Calculated properties

When a defect pair of a Si dopant on a Hf site and a Nb dopant on a Hf site in monoclinic HfO₂ (P2₁/c) (charge -2, spin 1/2, about C1 symmetry, nucleus: Si with 3 O at 1.65 to 1.70 Å, part of the defect, 3.71 Å from the atom with the most spin) is calculated with DD-PBE0 on HSE06 geometries (remark: may be spin-contaminated), the net spin on the atom (in its Voronoi cell) is -0.597 electrons.